Calculations on intermetallic Fe3Co3Pt2 (space group Fmmm) ((010) in-plane biaxial strain of -2.25%) with SevenNet-l3i5 (machine-learned potential) yield an energy relative to the unstrained cell of 13.36 meV/atom and a mean in-plane stress, positive in tension of -7.936 GPa.